First-principles data

[r²SCAN0] lead metasilicate (PbSiO3) (P2/c, monoclinic): total (electronic + ionic) dielectric constant = 13.1
[HSE06 hybrid DFT] Nb6Sr14O29 (P1, triclinic): total (electronic + ionic) dielectric constant = 16.3